Crystal; Symmetry; System; Theory; IP [eV]
BiSbI6; R3; sheet, 2 layers; PBE+D3; 6.13
GeSb2Se4; R-3m; (11-20) surface, 3.9 Å film; DFT (r2SCAN); 5.44
antifluorite Mg₂Si(111); -; 11.0 Å thick layer; DFT-PBEsol; 3.37
Sb4S3Se3; -; sheet; rVV10; 5.31